Calculated properties

crystal & space group & theory & result \\
\hline
CoC4N2H4Br2 & Cmmm & r²SCAN+rVV10 & net moment 0.08 μB/atom \\
ZrSeS4 & P2/m & RS-DDH & theoretical smallest direct gap 1.477 eV \\